silver copper aluminum selenide (AgCuAl2Se4) in I-42m / strained cells' stresses (r²SCAN) / longitudinal (P-wave) modulus fed into AMSET 97 GPa
Cu2O3 in Fdd2, temperature: 900, bands: hse06, carriers: electrons, doping: 19 / strained cells' stresses (r²SCAN) / longitudinal (P-wave) modulus fed into AMSET 193 GPa